Computed values

crystal	symmetry	theory	remark	result
B₂Ni₃U	P6/mmm	DFT (r2SCAN)	the magnetic order is undecided	maximum on-site magnetic moment 2.14 μB; μ0M 0.53 T; spin polarization ratio at the Fermi energy (absolute value) 25 %; energy change from FM to the most stable non-FM ordering 21 meV per magnetic atom
Sr3PbO4	Fmm2	hybrid DFT (HSE06)	-	calculated Eg (direct) 3.45 eV